Calculated properties

Task: estimate the r²SCAN+rVV10 with HSE06 band edges result for the P-62m CaAgP (0001)/P6_3/mmc Sc2O2S (0001) heterojunction.
Answer: valence offset (film less substrate) 3.15 eV and conduction offset (film less substrate) 0.05 eV